Q: What does r2SCAN on HSE06 geometries give for interstitial iron complexed with interstitial hydrogen in Si-I (charge +2, spin 3/2, about Cs symmetry, nucleus: Si with 4 Si at 2.34 to 2.36 Å, 4.79 Å from the atom with the most spin, mean of 2 alike) (remark: the isotropic part lacks core polarization)?
A: The isotropic part of the ²⁹Si hyperfine tensor is -2.12 MHz and the anisotropic ²⁹Si hyperfine constant b (A∥ = a + 2b) is -1.18 MHz.